First-principles data

compound; symmetry; method; result
PrPd2Si; Pnma, No. 62; r2SCAN; "number of electrons in occupied 5d states per Pr atom 2.1; occupied Pr 5d band centre relative to E_F -2.85 eV; number of electrons in occupied 4d states per Pd atom 9.3; occupied Pd 4d band centre relative to E_F -3.59 eV; number of electrons in occupied 3p states per Si atom 2.9; occupied Si 3p band centre relative to E_F -3.33 eV"
LaIr2GaSn; P4/nmm, No. 129; r2SCAN; "number of electrons in occupied 5d states per La atom 2.0; occupied La 5d band centre relative to E_F -2.77 eV; number of electrons in occupied 4f states per La atom 0.2; occupied La 4f band centre relative to E_F -1.85 eV; number of electrons in occupied 5d states per Ir atom 8.1; occupied Ir 5d band centre relative to E_F -2.62 eV"
LaPd9Bi2; P4/mmm, No. 123; r2SCAN; "number of electrons in occupied 5d states per La atom 2.2; occupied La 5d band centre relative to E_F -3.13 eV; number of electrons in occupied 4f states per La atom 0.3; occupied La 4f band centre relative to E_F -2.54 eV; number of electrons in occupied 4d states per Pd atom 9.3; occupied Pd 4d band centre relative to E_F -2.83 eV"
Pd2RhTe6; C2/m; r2SCAN+rVV10; "number of electrons in occupied 5p states per Te atom 4.1; occupied Te 5p band centre relative to E_F -3.23 eV"
CsAgCrCl6; C2, No. 5; r2SCAN+U+rVV10; "number of electrons in occupied 3p states per Cl atom 5.5; occupied Cl 3p band center relative to the valence band maximum -2.17 eV"
Ba4SnS5; I4; r2SCAN+rVV10; "number of electrons in occupied 5p states per Ba atom 6.0; occupied Ba 5p band center relative to the valence band maximum -12.20 eV; number of electrons in occupied 5s states per Sn atom 1.9; occupied Sn 5s band center relative to the valence band maximum -5.02 eV; number of electrons in occupied 5p states per Sn atom 1.8; number of electrons in occupied 3p states per S atom 5.3"
RbLiMoO4; Cc, No. 9; r2SCAN; "number of electrons in occupied 4p states per Rb atom 6.0; occupied Rb 4p band center relative to the valence band maximum -8.11 eV; number of electrons in occupied 4d states per Mo atom 3.4; occupied Mo 4d band center relative to the valence band maximum -3.06 eV; number of electrons in occupied 2p states per O atom 4.9; occupied O 2p band center relative to the valence band maximum -1.36 eV"
GaBi; P21/m, No. 11; r2SCAN+rVV10; "number of electrons in occupied 4s states per Ga atom 1.3; occupied Ga 4s band centre relative to E_F -5.49 eV; number of electrons in occupied 4p states per Ga atom 1.8; number of electrons in occupied 6s states per Bi atom 1.8; occupied Bi 6s band centre relative to E_F -10.78 eV; number of electrons in occupied 6p states per Bi atom 3.0"
La3Ag2In; P-3m1; r2SCAN; "number of electrons in occupied 5d states per La atom 2.2; occupied La 5d band centre relative to E_F -1.73 eV; number of electrons in occupied 4f states per La atom 0.1; occupied La 4f band centre relative to E_F -1.31 eV; number of electrons in occupied 4d states per Ag atom 9.7; occupied Ag 4d band centre relative to E_F -4.96 eV"
Sc5Si3; I4/mcm, No. 140; r2SCAN; "number of electrons in occupied 3d states per Sc atom 1.9; occupied Sc 3d band centre relative to E_F -1.65 eV; number of electrons in occupied 3p states per Si atom 3.4; occupied Si 3p band centre relative to E_F -2.65 eV"
SrRh4In2Ge4; I-42m, No. 121; r2SCAN; "number of electrons in occupied 4d states per Rh atom 8.4; occupied Rh 4d band centre relative to E_F -2.87 eV; number of electrons in occupied 5s states per In atom 1.3; occupied In 5s band centre relative to E_F -5.41 eV; number of electrons in occupied 5p states per In atom 1.8; occupied In 5p band centre relative to E_F -3.58 eV"
Cs3Sc3PaSe8; R-3m, No. 166; r2SCAN+rVV10; "number of electrons in occupied 4p states per Se atom 4.8; occupied Se 4p band center relative to the valence band maximum -3.20 eV"
Cs2TlCrF6; Fm-3m; r2SCAN+U; "number of electrons in occupied 5p states per Cs atom 5.9; occupied Cs 5p band center relative to the valence band maximum -6.79 eV; number of electrons in occupied 6s states per Tl atom 1.8; occupied Tl 6s band center relative to the valence band maximum -2.58 eV; number of electrons in occupied 6p states per Tl atom 0.4; occupied Tl 6p band center relative to the valence band maximum -4.76 eV"
CsGd(CO3)2; P-1; r2SCAN; "number of electrons in occupied 5p states per Cs atom 5.9; occupied Cs 5p band center relative to the valence band maximum -6.09 eV; number of electrons in occupied 5d states per Gd atom 1.1; occupied Gd 5d band center relative to the valence band maximum -3.59 eV; number of electrons in occupied 4f states per Gd atom 7.1; occupied Gd 4f band center relative to the valence band maximum -2.61 eV"
ordered Sr2CuW0.8Mo0.2O6; I4/m, No. 87; r2SCAN+U; "number of electrons in occupied 2p states per O atom 5.1; occupied O 2p band center relative to the valence band maximum -2.56 eV"
Y3ScSe4; Cmmm; r2SCAN; "number of electrons in occupied 4d states per Y atom 2.2; number of electrons in occupied 3d states per Sc atom 2.0; occupied Sc 3d band centre relative to E_F -2.93 eV; number of electrons in occupied 4p states per Se atom 4.6; occupied Se 4p band centre relative to E_F -5.32 eV"